First-principles data

Formula; System; Theory; Remark; BE(Mo 3d5/2) relative to the Fermi edge with single-line experimental calibration [eV]; XPS chemical shift of Mo 3d5/2 from the substrate component [eV]
bare Mo(110) slab; "surface Mo atom (bonded to H and 10 Mo, and to Si of the adsorbate; level with the adsorbate-free surface's top heavy atom; one of 2 alike) beside reacted SiH3Cl (split into SiH2 (on Mo), H (on Mo) and Cl (on Mo)), surface coverage 0.89 nm⁻²"; PBEsol ΔSCF on r²SCAN+rVV10 geometries; "its lab check passed, but had no case like this; other products may be lower"; 227.61; -0.29